First-principles data

formula & system & theory & remark & harmonic wavenumber [cm-1] & harmonic wavenumber with D in place of H [cm-1] \\
\hline
hydroxylated α-cristobalite SiO$_2$(101) (single silanols, 4.9 OH/nm²) & band of the Si-O stretch of OH bonded to Al and Si (one mode per cell) at the reacting site after the step O-SiMe3* + AlMe2(OiPr) → O-AlMe(OiPr)* + SiMe4 (earlier: SiMe3(NMe2) binds at O-H and loses NMe2 as HNMe2), 1.6 nm² cell & r²SCAN+rVV10 & such values missed their lab check in r2SCAN+rVV10; the product may have lower forms; less sure, as it couples to atoms that were held & 818 & 789 \\